Calculated properties

## LiPdCrF6 (P4_2nm)
r2SCAN+U results
site magnetic moment (max.): 2.39 μB
magnetisation μ_0M: 0.11 T
energetic preference for ferromagnetism over the lowest-lying alternative ordering: -29.6 meV per magnetic atom

## Ce2Co2In (P4/mbm)
r²SCAN results
theoretical E_g: 0.00 eV